We ran r2SCAN+rVV10 on urea (CH4ON2) and found that its electron DOS mass mde is 0.76 m_e, its CB effective density of states at 300 K is 1.7e+19 cm^-3, its gap to the next-higher conduction band is 0.85 eV, its hole effective mass is 5.0 m_e, its mdh* is 4.9 m_e and its NV (300 K) is 2.8e+20 cm^-3.

We ran DFT-HSE06 on InLa9Ge3S21 in No. 146 and found that its calculated band gap including spin-orbit coupling is 2.83 eV.

We ran DFT-r2SCAN on AcH3F6 in No. 160 and found that its dE_g/dP is 77.3 meV/GPa, its calculated band gap volume deformation potential is -4.16 eV, its calculated hydrostatic deformation potential of the lowest direct gap (dE/d ln V) is -4.16 eV and its incompressibility K is 53.8 GPa.

We ran DFT-r2SCAN on Sn3Ag3Ca in No. 148 and found that its density of electronic states at εF is 0.22 per eV per atom.

When Cs2H4TeO6 in C2/c is calculated with r2SCAN+rVV10, the mdh* is 22 m_e, the NV (300 K) is 2.6e+21 cm^-3 and the E(VB) − E(VB−1) is 0.00 eV.

We ran DFT-r2SCAN on HfZrGa2 in I41md and found that its formation enthalpy is -0.66 eV atom⁻¹.

When CuNi3C in No. 221 is calculated with DFT-r2SCAN, the total magnetic moment per atom is 0.17 μ_B/atom.

When ScCmO4 in No. 123 is calculated with DFT-r2SCAN, the electric field gradient Vzz at Sc is 0.59 ×10²¹ V/m², the ηQ(Sc) is 0.00, the magnitude of CQ(Sc) is 3.15 MHz, the highest zero-field quadrupole resonance frequency of the Sc nuclei is 0.674 MHz, the electric field gradient Vzz at O is 3.91 ×10²¹ V/m² and the ηQ(O) is 0.91.